Simulation summary

2×1-reconstructed Si(100) with each dimer atom terminated by one H, reaction Si-H* + HfCl4 → Si-Cl* + HfHCl3 (ligand's swap with surface hydrogen), cell cross-section 1.18 nm² parallel to the surface by transition-state theory on rev-vdW-DF2//r2SCAN+rVV10 (remark: not checked against measurements; the products lie above the transition state) -> log10[k(300 °C)/s⁻¹], starting from the adsorbed state 2.5, log10[k(400 °C)/s⁻¹], starting from the adsorbed state 4.0